First-principles data

crystal & space group & case & theory & calculated energy gap [eV] \\
\hline
Cu2Ga2TeS3 & C2 & - & HSE12s & 2.08 \\
TiGaSi & Cmcm & +2.4% biaxial strain in (001), no Poisson relaxation & HSE & 0.00 \\
ordered CaGa0.5Al0.5 & R3m & - & optB86b-vdW+U & 0.00 \\
Ta2ZrCN2 & P3m1 & - & HSE & 0.00 \\